When H2 adsorbed on wurtzite CoO(0001) with 5.7 bridging OH per nm² (a model of cobalt's native oxide), carrying the product of Ru(dmbd)(CO)3 → Ru(dmbd)(CO)2* + CO (A = 1.40 nm² per cell) is calculated with HSE06-D3(BJ)//r2SCAN+rVV10 (remark: not checked against measurements), the E_ads of the molecule (negative = bound) is -0.13 eV. When the reaction Mo(MeCp)(CO)2(NO) → Mo(MeCp)(CO)(NO)* + CO (Mo(MeCp)(CO)2(NO) = dicarbonyl(methylcyclopentadienyl)(nitrosyl)molybdenum) at a full inhibitor layer of acetic acid (bound by AcOH + OH* → C2H3O2* + H2O; 3.4 per nm²) on amorphous SiO2 with 4.1 OH per 100 Å² of surface (cell footprint 1.45 nm², gas pressure set to 10 Pa) is calculated with transition-state theory on ωB97M-V//r2SCAN+rVV10 (remark: not checked against measurements; an unconfirmed saddle; one patch of a glass that a learned potential made; the separated products may be too high; the slab has a lower form; with estimated vibrations), the log10 of the site-normalised net rate (s⁻¹) at 150 °C, parallel reactions not considered is -13.5, the log10 of the site-normalised net rate (s⁻¹) at 250 °C, parallel reactions not considered is -11.3 and the log10 of the site-normalised net rate (s⁻¹) at 350 °C, parallel reactions not considered is -9.8. When the reaction O-H* + Hf(OiPr)4 → O-Hf(OiPr)3* + iPrOH (Hf(OiPr)4 = tetraisopropoxohafnium) at a full inhibitor layer of aniline (bound by aniline + OH* → C6H6N* + H2O; 4.2 per nm²) on amorphous HfO2 with 6.7 OH per 100 Å² of surface (cell footprint 1.19 nm², gas pressure set to 10 Pa) is calculated with transition-state theory on HSE06-D3(BJ)//r2SCAN+rVV10 (remark: not checked against measurements; a surface atom is drawn up, over an unknown barrier; an unconfirmed saddle; crowded by its periodic images; one patch of a glass that a learned potential made; with estimated vibrations), the log10 of the site-normalised net rate (s⁻¹) at 150 °C, parallel reactions not considered is -15.0, the log10 of the site-normalised net rate (s⁻¹) at 250 °C, parallel reactions not considered is -13.1 and the log10 of the site-normalised net rate (s⁻¹) at 350 °C, parallel reactions not considered is -11.8. We ran transition-state theory on r2SCAN+rVV10 on MoCl5 adsorbed on a full inhibitor layer of butanethiol (bound by BuSH → C4H9S* + ½ H2; 7.0 per nm²), less one molecule per cell, on bare rhodium(111) (A = 0.99 nm² per cell) (remark: not checked against measurements; each molecule is taken to wait as the bound ion; r2SCAN+rVV10's magnetism here may be an artefact; the adsorbed precursor is ionized, so this holds only at about one per cell; the reference layer relaxed to a lower form; with estimated vibrations) and found that its Arrhenius activation energy of molecular desorption at 400 °C is 1.26 eV, its log10 of the attempt frequency for molecular desorption in s⁻¹ at 400 °C is 16.8, its 250 °C rate constant for desorption as the intact molecule, as log10(k/s⁻¹) is 4.7, its 400 °C rate constant for desorption as the intact molecule, as log10(k/s⁻¹) is 7.5 and its 550 °C rate constant for desorption as the intact molecule, as log10(k/s⁻¹) is 9.1. We ran r2SCAN+rVV10 on the reaction [C4H7O2]* + Mo(CO)6 → [C4H7O2]Mo(CO)5* + CO at a full inhibitor layer of butanoic acid (bound by nPrCOOH → C4H7O2* + ½ H2; 5.6 per nm²), less one molecule per cell, on TiN (100), bare (A = 1.78 nm² per cell) (remark: not checked against measurements; a higher saddle may lie on the way; an unconfirmed saddle) and found that its ETS relative to the separated reactants is 0.96 eV and its surface reaction barrier starting from the adsorbed state is 1.34 eV. When the reaction Ru(acac)3 → C15H20O6Ru* + H* (by C-H scission; Ru(acac)3 = tris(acetylacetonato)ruthenium) at a full inhibitor layer of bis(dimethylamino)dimethylsilane (bound by SiMe2(NMe2)2 → SiC6H17N2* + ½ H2; 1.9 per nm²) on bare ruthenium(0001) (A = 1.57 nm² per cell) is calculated with r2SCAN+rVV10, the TS bond length of the reacting C–H pair is 1.63 angstrom, the TS bond length of the reacting H–Ru pair is 2.32 angstrom and the TS bond length of the reacting C–Ru pair is 3.38 angstrom. When the reaction Hf(NMe2)4 → Hf(NMe2)3* + NMe2* (Hf(NMe2)4 = tetrakis(dimethylamido)hafnium) at a full inhibitor layer of octylphosphonic acid (bound by OctPO3H2 → PC8H18O3* + ½ H2; 5.4 per nm²) on bare copper(111) (A = 1.48 nm² per cell) is calculated with r2SCAN+rVV10 (remark: not checked against measurements; a surface atom is drawn up, over an unknown barrier; from a constrained structure, not a true saddle; its electronic state is in doubt; the inhibitors move aside, over an unknown barrier), the ETS relative to the separated reactants is 4.22 eV and the surface reaction barrier starting from the adsorbed state is 4.78 eV. When the reaction [C6H5O]* + HfCl4 → Cl* + [C6H5O]HfCl3* at a full inhibitor layer of phenol (bound by phenol → C6H5O* + ½ H2; 2.7 per nm²) on bare tungsten(110) (A = 1.48 nm² per cell) is calculated with optB88-vdW//r2SCAN+rVV10 (remark: not checked against measurements), the reaction energy from the separated reactants to the adsorbed products is -1.43 eV. We ran HSE06-D3(BJ)//r2SCAN+rVV10 on the reaction Ru(PhEt)* + H2 → RuH(PhEt·H)* on amorphous Si3N4 with 4.3 NH2 and 4.3 NH per nm², carrying the product of Ru(PhEt)(Et-chd) → Ru(PhEt)* + Et-chd (A = 1.16 nm² per cell) (remark: not checked against measurements; a lower path may exist; a spin crossing wasn't calculated; includes a rearrangement of the surface; its edge-sharing tetrahedra may be unusually reactive; one patch of a glass that a learned potential made; the precursor's own reaction is doubtful; the reference surface relaxed to a lower form; the slab has a lower form; the surface rearranged as it relaxed) and found that its surface reaction barrier starting from the adsorbed state is 0.47 eV. We ran transition-state theory on r2SCAN+rVV10 on MoCl5 adsorbed on a full inhibitor layer of octylphosphonic acid (bound by OctPO3H2 → OctPO3H2*; 4.5 per nm²), less one molecule per cell, on amorphous Al2O3 with 7.2 OH per 100 Å² of surface (A = 1.11 nm² per cell) (remark: not checked against measurements; one patch of a glass that a learned potential made; the reference layer relaxed to a lower form; the slab has a lower form; with estimated vibrations) and found that its Arrhenius activation energy of molecular desorption at 400 °C is 0.92 eV, its log10 of the attempt frequency for molecular desorption in s⁻¹ at 400 °C is 16.5, its 250 °C rate constant for desorption as the intact molecule, as log10(k/s⁻¹) is 7.7, its 400 °C rate constant for desorption as the intact molecule, as log10(k/s⁻¹) is 9.7 and its 550 °C rate constant for desorption as the intact molecule, as log10(k/s⁻¹) is 10.9. When MoF6 adsorbed on bare Pnma-NiSi(010) (b < a, c) (A = 1.13 nm² per cell) is calculated with transition-state theory on optB88-vdW//r2SCAN+rVV10 (remark: not checked against measurements; a lower, reacted state exists; the adsorbed molecule has a nearly broken bond; the slab has a lower form), the Arrhenius activation energy of molecular desorption at 250 °C is 2.67 eV, the 150 °C rate constant for desorption as the intact molecule, as log10(k/s⁻¹) is -16.0, the 250 °C rate constant for desorption as the intact molecule, as log10(k/s⁻¹) is -9.9, the 350 °C rate constant for desorption as the intact molecule, as log10(k/s⁻¹) is -5.8 and the 450 °C rate constant for desorption as the intact molecule, as log10(k/s⁻¹) is -2.9. When the reaction Ta(NtBu)(NMe2)3 → Ta(NtBu)(NMe2)2* + NMe2* (Ta(NtBu)(NMe2)3 = (tert-butylimido)tris(dimethylamido)tantalum) at a full inhibitor layer of aniline (bound by aniline → C6H6N* + ½ H2; 2.6 per nm²) on bare molybdenum(110) (cell footprint 1.54 nm², gas pressure set to 10 Pa) is calculated with transition-state theory on optB88-vdW//r2SCAN+rVV10 (remark: not checked against measurements; from a constrained structure, not a true saddle; the final products' energy is unknown; with estimated vibrations), the log10 of the site-normalised net rate (s⁻¹) at 150 °C, parallel reactions not considered is -36.0, the log10 of the site-normalised net rate (s⁻¹) at 250 °C, parallel reactions not considered is -30.3 and the log10 of the site-normalised net rate (s⁻¹) at 350 °C, parallel reactions not considered is -26.4. When a full inhibitor layer of pyridine (bound by pyridine → C5H4N* + ½ H2) on bare cubic TaN(100), distorted (1.54 nm² surface unit cell, packing density 5.2 molecules/nm²) is calculated with rev-vdW-DF2//r2SCAN+rVV10 (remark: r2SCAN+rVV10 missed its lab check on layers' densities and losses; its electronic state is in doubt; r2SCAN+rVV10's magnetism here may be an artefact), the average reaction energy per molecule is -1.64 eV.